Calculated properties

| Formula | Space group | System | Theory | Remark | Surface energy [J/m²] |
|---|---|---|---|---|---|
| GdTlTe2(11-20) slab | R-3m, no. 166 | 8.8-Å-thick slab | r2SCAN | - | 0.5 |
| Pd2Au2Ag3 | C2/m | (110) surface, 11.0 Å film | HSE06 | doubtful: it includes the strain energy of another functional's geometry | 1.2 |
| In3Ga2Sn2(100) slab | C2/m, no. 12 | 10.2-Å-thick slab | r2SCAN | - | 0.4 |
| CaZn3Al(100) slab | I4mm, no. 107 | 8.3-Å-thick slab | HSEsol | doubtful: it includes the strain energy of another functional's geometry | 1.1 |
| Ti2ZnAl3(100) slab | Cmmm, no. 65 | 5.8-Å-thick slab | PBEsol | - | 2.0 |
| Mg2Y2Cu(100) slab | Ibam, no. 72 | 12.7-Å-thick slab | PET-OMat-S (machine-learned potential) | - | 1.1 |
| Hf2Nb2C3(001) slab | C2/m, no. 12 | 5.3-Å-thick slab | r2SCAN | - | 2.5 |
| Pd5AuIn6(001) slab | P2/m, no. 10 | 20.9-Å-thick slab | PBEsol | - | 0.9 |
| Y2ZrZn3(10-10) slab | P-3m1, no. 164 | 16.8-Å-thick slab | HISS | doubtful: it includes the strain energy of another functional's geometry | 1.4 |
| MgScPtAu(110) slab | F-43m, no. 216 | 4.6-Å-thick slab | MACE-MPA-0 (machine-learned potential) | - | 1.0 |
| Pd2In(100) slab | Pnma, no. 62 | 5.6-Å-thick slab | PET-OMAD-S (machine-learned potential) | - | 1.4 |
| AgAsO3(110) slab | C2/m, no. 12 | 4.1-Å-thick slab | MACE-MPA-0 (machine-learned potential) | - | 0.2 |
| MgBe2S3(010) slab | Cc, no. 9 | 10.9-Å-thick slab | PET-OMat-S (machine-learned potential) | - | 0.5 |
| Sc3Ru2Al(110) slab | P4/mmm, no. 123 | 4.6-Å-thick slab | PBEsol | - | 1.8 |
| Pd5AgZn4(110) slab | P4/mmm, no. 123 | 8.2-Å-thick slab | PBEsol | - | 1.5 |
| Zn2CdS3(110) slab | Cmc2_1, no. 36 | 17.5-Å-thick slab | Stillinger-Weber (force field) | doubtful: the cell isn't fully relaxed | 1.1 |